{"formula": "CaMnCl4", "sg": "P2/m", "case": "sheet, 1 layer", "xc": "optB86b-vdW+U", "net moment [μB/atom]": 0.8}
{"formula": "TaMn5Al4", "sg": "P4/mmm", "case": "(101) surface, 11.7 Å film", "xc": "DFT-PBEsol", "net moment [μB/atom]": 0.9}